Calculated properties

When the dissociation of adsorbed CH₂CHCCH into adsorbed CHCHCCH and H on Ru(10-15) is calculated with harmonic transition-state theory on rev-vdW-DF2 (remark: this method missed its lab check on barriers), the log10 of the rate constant of the forward reaction in s⁻¹ at 200 °C is 9.1, the log10 of the rate constant of the forward reaction in s⁻¹ at 300 °C is 9.7, the log10 of the rate constant of the forward reaction in s⁻¹ at 400 °C is 10.2, the log10 of the backward rate constant in site⁻¹ s⁻¹ at 300 °C and unit coverages is 6.9 and the log10 of the fraction of gas-phase collisions with the surface that lead to reaction at 300 °C is 0.0. We ran harmonic transition-state theory on optB88-vdW//rev-vdW-DF2 on the elementary step CH₂OH* + * → CH₂* + OH* on Si-terminated TiSi₂(111) in the C54 phase (remark: the same calculation in rev-vdW-DF2 missed its lab check on barriers) and found that its log10 of the rate constant of the forward reaction in s⁻¹ at 200 °C is 6.0, its log10 of the rate constant of the forward reaction in s⁻¹ at 300 °C is 7.3, its log10 of the rate constant of the forward reaction in s⁻¹ at 400 °C is 8.2 and its log10 of the backward rate constant in site⁻¹ s⁻¹ at 300 °C and unit coverages is -2.4. We ran harmonic transition-state theory on r2SCAN+rVV10//rev-vdW-DF2 on the reaction MoCp(CO)2(NO)* → Mo(CO)2(NO)* + (Cp)* on Mo(111) (remark: the same calculation in rev-vdW-DF2 missed its lab check on barriers; it probably has a faster way to split) and found that its log10 of the rate constant of the forward reaction in s⁻¹ at 200 °C is 5.5, its log10 of the rate constant of the forward reaction in s⁻¹ at 300 °C is 6.9, its log10 of the rate constant of the forward reaction in s⁻¹ at 400 °C is 8.0, its log10 of the backward rate constant in site⁻¹ s⁻¹ at 300 °C and unit coverages is 3.9 and its log10 of the fraction of gas-phase collisions with the surface that lead to reaction at 300 °C is 0.0. We ran harmonic transition-state theory on r2SCAN+rVV10//rev-vdW-DF2 on the reaction CH2CH* → CH2* + CH* on Al/Sc-terminated Al3Sc(111) (remark: the same calculation in rev-vdW-DF2 missed its lab check on barriers) and found that its log10 of the rate constant of the forward reaction in s⁻¹ at 200 °C is 3.5, its log10 of the rate constant of the forward reaction in s⁻¹ at 300 °C is 5.2, its log10 of the rate constant of the forward reaction in s⁻¹ at 400 °C is 6.4 and its log10 of the backward rate constant in site⁻¹ s⁻¹ at 300 °C and unit coverages is 0.5.